Calculated properties

We ran DFT-r2SCAN on a Zn atom (bonded to 4 O; 2.49 Å from the defect) at interstitial H (charge +1; as a hydroxyl; nearest metals Zn at 2.3 Å, Zn at 2.5 Å, Zn at 2.5 Å, Zn at 2.5 Å and In at 2.6 Å) in amorphous In-Zn mixed oxide with a molar In-to-Zn ratio of 1:3 (remark: not checked against measurements; a learned potential made the glass; without the cell's charged background, about 0.2 eV higher per unit of positive charge; with the core hole its sign may differ) and found that its initial-state Zn 1s binding energy relative to the average for zinc in the defect-free film is 0.04 eV and its initial-state ΔBE(Zn 1s) vs. the same atom without the defect is 0.21 eV.

We ran DFT-r2SCAN on a Zn atom (neighbours O at 1.93, 2.00 and 2.01 Å; H at 1.59 Å; nearest metal Zn at 2.74 Å; 1.59 Å from the defect) at an O vacancy holding one H (charge -1; as H on metal; the missing O was bonded to 1 Ga and 3 Zn; nearest metals Ga at 1.7 Å, Zn at 1.9 Å, Zn at 2.1 Å, Zn at 2.3 Å and Ga at 3.5 Å) in amorphous Ga-Zn oxide (Ga:Zn = 1:2) (remark: not checked against measurements; a learned potential made the glass; metals trap two of the electrons, and in HSE06 such forms are almost never as stable as charge +1; without the cell's charged background, about 0.2 eV higher per unit of positive charge; with the core hole its sign may differ) and found that its initial-state Zn 1s binding energy relative to the average for zinc in the defect-free film is 0.35 eV and its initial-state ΔBE(Zn 1s) vs. the same atom without the defect is -0.08 eV.

We ran DFT-r2SCAN on a Zn atom (bonded to 4 O; 3.53 Å from the defect) at an O vacancy (charge +2; the missing O was bonded to 2 Ga and 1 Zn; nearest metals Ga at 1.9 Å, Zn at 2.3 Å, Ga at 2.6 Å, Zn at 3.2 Å and Zn at 3.2 Å) in a-InGaZnO (In:Ga:Zn = 1:2:1) (remark: not checked against measurements; a learned potential made the glass; without the cell's charged background, about 0.2 eV higher per unit of positive charge; with the core hole its sign may differ) and found that its initial-state Zn 1s binding energy relative to the average for zinc in the defect-free film is 0.23 eV and its initial-state ΔBE(Zn 1s) vs. the same atom without the defect is 0.13 eV.

When a Zn atom (bonded to 4 O; 2.70 Å from the defect) at an O vacancy with one H 3.6 Å away (charge -1; as H on metal; the missing O was bonded to 1 In, 2 Ga and 1 Zn; the metals nearest to the vacant site are Ga at 1.3 Å, In at 1.7 Å, Zn at 2.7 Å, Ga at 3.1 Å and Zn at 3.3 Å) in a-InGaZnO (In:Ga:Zn = 2:1:3) is calculated with DFT-r2SCAN (remark: not checked against measurements; a learned potential made the glass; metals trap two of the electrons, and in HSE06 such forms are almost never as stable as charge +1; without the cell's charged background, about 0.2 eV higher per unit of positive charge; with the core hole its sign may differ), the initial-state Zn 1s binding energy relative to the average for zinc in the defect-free film is 0.08 eV and the initial-state ΔBE(Zn 1s) vs. the same atom without the defect is 0.27 eV.

When a Zn atom (bonded to 4 O; 3.85 Å from the defect) at an O vacancy with one H 2.2 Å away (charge -1; as H on metal; the missing O was bonded to 4 Zn; the metals nearest to the vacant site are Zn at 1.6 Å, Zn at 1.6 Å, Zn at 1.9 Å, Zn at 2.3 Å and Zn at 3.4 Å) in amorphous In-Zn mixed oxide with a molar In-to-Zn ratio of 1:5 is calculated with DFT-r2SCAN (remark: not checked against measurements; a learned potential made the glass; it may ionize in a larger cell; metals trap two of the electrons, and in HSE06 such forms are almost never as stable as charge +1; without the cell's charged background, about 0.2 eV higher per unit of positive charge; with the core hole its sign may differ), the initial-state Zn 1s binding energy relative to the average for zinc in the defect-free film is -0.19 eV and the initial-state ΔBE(Zn 1s) vs. the same atom without the defect is -0.10 eV.

We ran DFT-r2SCAN on a Zn atom (bonded to 4 O; 1.72 Å from the defect) at an O vacancy (charge +2; the missing O was bonded to 1 Ga and 3 Zn; nearest metals Zn at 1.7 Å, Zn at 2.4 Å, Ga at 2.4 Å, Zn at 3.0 Å and Ga at 3.3 Å) in amorphous In-Ga-Zn oxide (In:Ga:Zn = 1:1:2) (remark: not checked against measurements; a learned potential made the glass; includes a lasting rearrangement of the glass; without the cell's charged background, about 0.2 eV higher per unit of positive charge; with the core hole its sign may differ) and found that its initial-state Zn 1s binding energy relative to the average for zinc in the defect-free film is 0.17 eV and its initial-state ΔBE(Zn 1s) vs. the same atom without the defect is 0.04 eV.

We ran DFT-r2SCAN on a Zn atom (bonded to 4 O; to 5 O without the defect; 2.55 Å from the defect) at an O vacancy holding one H (charge +1; as H on metal; the missing O was bonded to 2 In and 2 Zn; nearest metals Zn at 1.9 Å, In at 2.1 Å, Zn at 2.6 Å, In at 3.0 Å and In at 3.6 Å) in amorphous In-Zn mixed oxide with a molar In-to-Zn ratio of 1:1 (remark: not checked against measurements; a learned potential made the glass; without the cell's charged background, about 0.2 eV higher per unit of positive charge; with the core hole its sign may differ) and found that its initial-state Zn 1s binding energy relative to the average for zinc in the defect-free film is 0.32 eV and its initial-state ΔBE(Zn 1s) vs. the same atom without the defect is 0.17 eV.

We ran DFT-r2SCAN on a Zn atom (bonded to 4 O; 2.31 Å from the defect) at interstitial H (charge +1; as a hydroxyl; nearest metals Ga at 2.3 Å, Zn at 2.3 Å, Ga at 2.4 Å, Ga at 2.5 Å and In at 2.8 Å) in a-InGaZnO (In:Ga:Zn = 1:4:1) (remark: not checked against measurements; a learned potential made the glass; without the cell's charged background, about 0.2 eV higher per unit of positive charge; with the core hole its sign may differ) and found that its initial-state Zn 1s binding energy relative to the average for zinc in the defect-free film is -0.03 eV and its initial-state ΔBE(Zn 1s) vs. the same atom without the defect is 0.48 eV.

We ran DFT-r2SCAN on a Zn atom (bonded to 4 O; to 5 O without the defect; 2.54 Å from the defect) at interstitial H (charge +1; as a hydroxyl; nearest metals Zn at 2.3 Å, Ga at 2.4 Å, Zn at 2.5 Å, Ga at 2.6 Å and Zn at 3.1 Å) in a-InGaZnO (In:Ga:Zn = 1:1:4) (remark: not checked against measurements; a learned potential made the glass; includes a lasting rearrangement of the glass; without the cell's charged background, about 0.2 eV higher per unit of positive charge; with the core hole its sign may differ) and found that its initial-state Zn 1s binding energy relative to the average for zinc in the defect-free film is 0.27 eV and its initial-state ΔBE(Zn 1s) vs. the same atom without the defect is 0.16 eV.

We ran DFT-r2SCAN on a Zn atom (bonded to 3 O and 1 H; to 4 O without the defect; 1.85 Å from the defect) at an O vacancy holding one H (charge -1; as H on metal; the missing O was bonded to 4 Zn; nearest metals Zn at 1.8 Å, Zn at 1.8 Å, Zn at 2.0 Å, Zn at 2.1 Å and Zn at 2.9 Å) in amorphous In-Zn oxide (In:Zn = 1:2) (remark: not checked against measurements; a learned potential made the glass; it may ionize in a larger cell; metals trap two of the electrons, and in HSE06 such forms are almost never as stable as charge +1; without the cell's charged background, about 0.2 eV higher per unit of positive charge; with the core hole its sign may differ) and found that its initial-state Zn 1s binding energy relative to the average for zinc in the defect-free film is 0.72 eV and its initial-state ΔBE(Zn 1s) vs. the same atom without the defect is 0.84 eV.

When a Zn atom (bonded to 5 O; 3.61 Å from the defect) at an O vacancy holding one H (charge -1; as H on metal; the missing O was bonded to 1 In, 1 Ga and 1 Zn; nearest metals Zn at 1.7 Å, In at 1.9 Å, Ga at 2.3 Å, Ga at 2.6 Å and Ga at 3.1 Å) in a-InGaZnO₄ is calculated with DFT-r2SCAN (remark: not checked against measurements; a learned potential made the glass; it may ionize in a larger cell; metals trap two of the electrons, and in HSE06 such forms are almost never as stable as charge +1; without the cell's charged background, about 0.2 eV higher per unit of positive charge; with the core hole its sign may differ), the initial-state Zn 1s binding energy relative to the average for zinc in the defect-free film is -0.29 eV and the initial-state ΔBE(Zn 1s) vs. the same atom without the defect is -0.02 eV.

When a Zn atom (bonded to 4 O; 3.94 Å from the defect) at an O vacancy holding one H (charge +1; as H on metal; the missing O was bonded to 1 Ga and 3 Zn; nearest metals Zn at 1.7 Å, Zn at 2.1 Å, Zn at 2.2 Å, Ga at 3.0 Å and Zn at 3.4 Å) in amorphous Ga-Zn mixed oxide with a molar Ga-to-Zn ratio of 1:5 is calculated with DFT-r2SCAN (remark: not checked against measurements; a learned potential made the glass; without the cell's charged background, about 0.2 eV higher per unit of positive charge; with the core hole its sign may differ), the initial-state Zn 1s binding energy relative to the average for zinc in the defect-free film is 0.05 eV and the initial-state ΔBE(Zn 1s) vs. the same atom without the defect is -0.10 eV.

We ran DFT-r2SCAN on a Zn atom (bonded to 4 O; 3.78 Å from the defect) at an O vacancy (charge 0; the missing O was bonded to 2 Ga and 2 Zn; nearest metals Ga at 1.5 Å, Zn at 1.6 Å, Zn at 2.3 Å, Ga at 2.7 Å and Ga at 3.5 Å) in amorphous In-Ga-Zn oxide (In:Ga:Zn = 1:3:6) (remark: not checked against measurements; a learned potential made the glass; with the core hole its sign may differ) and found that its initial-state Zn 1s binding energy relative to the average for zinc in the defect-free film is -0.16 eV and its initial-state ΔBE(Zn 1s) vs. the same atom without the defect is -0.13 eV.

We ran DFT-r2SCAN on a Zn atom (bonded to 4 O; 2.37 Å from the defect) at interstitial H (charge +1; as a hydroxyl; nearest metals Zn at 2.4 Å, Zn at 2.4 Å, Zn at 2.4 Å, Zn at 2.7 Å and Ga at 2.7 Å) in amorphous Ga-Zn mixed oxide with a molar Ga-to-Zn ratio of 1:1 (remark: not checked against measurements; a learned potential made the glass; without the cell's charged background, about 0.2 eV higher per unit of positive charge; with the core hole its sign may differ) and found that its initial-state Zn 1s binding energy relative to the average for zinc in the defect-free film is 0.61 eV and its initial-state ΔBE(Zn 1s) vs. the same atom without the defect is 0.34 eV.

When a Zn atom (bonded to 4 O; 3.80 Å from the defect) at an O vacancy holding one H (charge -1; as H on metal; the missing O was bonded to 4 In; nearest metals In at 1.5 Å, In at 2.1 Å, In at 2.2 Å, In at 2.5 Å and Zn at 3.7 Å) in a-InGaZnO (In:Ga:Zn = 5:1:6) is calculated with DFT-r2SCAN (remark: not checked against measurements; a learned potential made the glass; it may ionize in a larger cell; metals trap two of the electrons, and in HSE06 such forms are almost never as stable as charge +1; without the cell's charged background, about 0.2 eV higher per unit of positive charge; with the core hole its sign may differ), the initial-state Zn 1s binding energy relative to the average for zinc in the defect-free film is 0.02 eV and the initial-state ΔBE(Zn 1s) vs. the same atom without the defect is 0.10 eV.

We ran DFT-r2SCAN on a Zn atom (bonded to 4 O; 3.81 Å from the defect) at an O vacancy (charge 0; the missing O was bonded to 2 Ga and 1 Zn; nearest metals Ga at 1.7 Å, Zn at 1.7 Å, Ga at 2.4 Å, Ga at 3.2 Å and Ga at 3.5 Å) in amorphous Ga-Zn oxide (Ga:Zn = 2:1) (remark: not checked against measurements; a learned potential made the glass; with the core hole its sign may differ) and found that its initial-state Zn 1s binding energy relative to the average for zinc in the defect-free film is 0.11 eV and its initial-state ΔBE(Zn 1s) vs. the same atom without the defect is 0.05 eV.

We ran DFT-r2SCAN on a Zn atom (bonded to 4 O; 3.02 Å from the defect) at interstitial H (charge -1; as a hydroxyl; nearest metals Zn at 2.4 Å, In at 2.5 Å, Zn at 2.6 Å, Zn at 3.0 Å and In at 3.0 Å) in a-InGaZnO (In:Ga:Zn = 2:1:2) (remark: not checked against measurements; a learned potential made the glass; it may ionize in a larger cell; metals trap two of the electrons, and in HSE06 such forms are almost never as stable as charge +1; includes a lasting rearrangement of the glass; without the cell's charged background, about 0.2 eV higher per unit of positive charge; with the core hole its sign may differ) and found that its initial-state Zn 1s binding energy relative to the average for zinc in the defect-free film is 0.00 eV and its initial-state ΔBE(Zn 1s) vs. the same atom without the defect is 0.12 eV.